DFT results

According to RPBE//rev-vdW-DF2, the reaction RhCl(PF3)2* + Si* → Rh(PF3)2* + SiCl* on Rh(211) precovered with 4.5 Si per nm² (surface cell area 1.78 nm²) (remark: the clean surface was searched harder than the layer; the clean surface's cell may differ in width) has an E_TS(covered) − E_TS(clean), both relative to the gas phase of -0.02 eV.
At the RPBE//rev-vdW-DF2 level, the reaction HI* → H* + I* on Ru(0001) precovered with 1.9 (Cp) per nm² (surface cell area 1.59 nm²) (remark: the clean surface's value is doubtful; the clean surface's cell may differ in width) shows an E_TS(covered) − E_TS(clean), both relative to the gas phase of 0.41 eV.
At the r²SCAN+rVV10//rev-vdW-DF2 level, CH3CH(CH3)OH(ads) → CH3CH(CH2)OH(ads) + H(ads) on MeCp-covered Ir(111) (1.9 MeCp/nm²) (surface cell area 1.61 nm²) (remark: the same calculation in rev-vdW-DF2 missed its lab check on clean surfaces' barriers; it binds differently on the clean surface; the clean surface's cell may differ in width) shows an E_TS(covered) − E_TS(clean), both relative to the gas phase of 0.38 eV.
At the RPBE//rev-vdW-DF2 level, the reaction AlH3(N(CH3)3)* → AlH2(N(CH3)3)* + H* on Mo(110) precovered with 2.3 acac per nm² (1.75 nm² cell, acac: acetylacetonate) (remark: the layer has a lower arrangement that the search missed; the clean surface's cell may differ in width) shows an E_TS(covered) − E_TS(clean), both relative to the gas phase of 1.32 eV.
According to optB88-vdW//rev-vdW-DF2, the reaction Co(tmeda)Cl2* + Si* → Co(tmeda)Cl* + SiCl* on Si-terminated CoSi2(111) precovered with 16.1 Si per nm² (1.49 nm² cell, tmeda: tetramethylethylenediamine) (remark: the same calculation in rev-vdW-DF2 missed its lab check on clean surfaces' barriers; the barrier may be too low, as DFT didn't follow the whole path; the clean surface was searched harder than the layer; only an estimate, as no saddle converged; a reactant or product has no intact minimum; it binds differently on the clean surface) has an E_TS(covered) − E_TS(clean), both relative to the gas phase of 1.17 eV.